Calculated properties

Compound & Symmetry & Case & Functional & Remark & Result \\
\hline
(43-72) twin boundary in A3 Ru & - & - & PBEsol & not checked against measurements & separation energy 5.47 J/m² \\
In$_{2}$O$_{3}$ with an amorphous structure & - & O atom (of a hydroxyl; neighbours In at 2.23 Å (which has 6 O), In at 2.32 Å (6 O), In at 2.33 Å (6 O); H at 0.970 Å; 0.97 Å from the defect) at interstitial H (charge +1; as a hydroxyl; nearest metals In at 2.5 Å, In at 2.6 Å, In at 2.7 Å, In at 2.8 Å and In at 3.0 Å) & HSE06 ΔSCF on r²SCAN geometries & a learned potential made the glass; without the cell's charged background, about 0.2 eV higher per unit of positive charge & O 1s XPS binding energy shift vs. the mean over O atoms in the defect-free film 1.90 eV \\
bare Mo(110) & - & ordered monolayer of the phosphonic acid C4H11O3P (R-PO(OH)2 → RPO3H* + ½ H2, R = butyl), 4.09 molecules per nm², 2 per cell & rev-vdW-DF2 & this kind of calculation missed its lab check & film thickness from the topmost atom of the uncoated substrate to the topmost atom of the monolayer, ignoring hydrogen 7.1 Å \\
C & Fd-3m & Frank partial of vacancy type, Burgers vector 1/3⟨111⟩, line along ⟨110⟩, fault plane (111), core structure: 5/7 ring, with every atom fourfold, dipole array with cores 11 Å apart & HSE06 on r²SCAN geometries & this method missed its lab check & highest occupied level relative to the bulk VBM (bulk band gap 5.29 eV) 0.14 eV; lowest unoccupied state above the bulk valence band maximum, for a bulk band gap of 5.29 eV 4.70 eV \\
Co/Si-terminated CoSi(100) with one Si atom in the outermost plane replaced by S & - & S relaxes off the site & RPBE on rescaled rev-vdW-DF2 geometries & the same calculation in rev-vdW-DF2 missed its lab check on pure metals & energy of segregation from the corresponding site 4.4 Å deep to this site (negative if favorable) -2.21 eV \\
loss of one O atom from adsorbed CH$_{3}$C(CH$_{3}$)(O)N to the Cu(111) surface, leaving CH$_{3}$C(CH$_{3}$)N* and O* & - & - & optB88-vdW//rev-vdW-DF2 & not checked against measurements & energy of reaction with all species adsorbed separately -0.60 eV \\
a-InGaZnO$_{4}$ at a low density of 4.75 g/cm³ & - & 9 O atoms (those within 4 Å of the defect) at an O vacancy (charge 0; the missing O was bonded to 1 Ga and 2 Zn; nearest metals Ga at 1.5 Å, Zn at 1.7 Å, Zn at 2.8 Å, In at 3.1 Å and Ga at 3.6 Å) & r2SCAN & not checked against measurements; a learned potential made the glass & average defect-induced change in the initial-state O 1s binding energy of the same atoms -0.11 eV \\
HfO2 & Pca21 & Ta on Hf's site, net spin 2 μB at charge -1 and 1 μB at charge -2 & HSE06 & one charge is never the lowest (negative U); from an extrapolated curve; such barriers missed their lab check, and real ones can be far lower & electron capture barrier E$_{b}$ (classical, CCD, initial charge state q = -1) 0.44 eV; Marcus activation energy for electron capture by the defect in charge state -1 0.20 eV; nonradiative hole capture barrier in the Marcus approximation, charge state -2 before capture 1.59 eV \\
diamond cubic Si & Fd-3m & Se on Si's site next to interstitial F, charge 0, C1 but nearly Cs symmetry, local vibrational mode: the only one, mainly a stretch of Si-F & PBEsol at r²SCAN's lattice & - & ω$_{harm}$ (64-site cell, 1 k-point) 773 cm^-1 \\
TiI_ads → Ti_ads + I_ads on Al$_{3}$Ti(110), Al-terminated & - & - & harmonic transition-state theory on RPBE//rev-vdW-DF2 & - & decadic logarithm of the forward rate coefficient in s⁻¹ at 200 °C 2.2; decadic logarithm of the forward rate coefficient in s⁻¹ at 300 °C 4.0; decadic logarithm of the forward rate coefficient in s⁻¹ at 400 °C 5.2; log₁₀(k_−1/s⁻¹), reverse step, per site with θ = 1 for each reacting adsorbate, T = 300 °C 11.6 \\
low quartz (SiO$_{2}$) & - & Pd-on-Si substitution, net spin 1 μB at charge -1 and 0 μB at charge -2, in a metastable form at charge -1 & DD-r²SCAN & other motions may carry the capture; a lower state was found; such barriers missed their lab check, and real ones can be far lower & Marcus activation energy for electron capture by the defect in charge state -1 1.46 eV \\
β-Si$_{3}$N$_{4}$ & - & defect pair of a N-site vacancy and Si on the N site, on the N site with 3 Si neighbours at a mean 1.73 Å and the N site with 3 Si neighbours at a mean 1.74 Å, net spin 1 μB at charge +3 and 0 μB at charge +2 & DD-r²SCAN & the pair isn't bound at some charges; such values missed their lab check & emission linewidth at 0 K for electron capture by the +3 charge state 0.55 eV \\